{"compound": "Cs2Pd2Au", "space_group": "R-3m", "method": "r2SCAN", "remark": "the magnetic order is undecided", "net spin moment [μB/atom]": 0.05}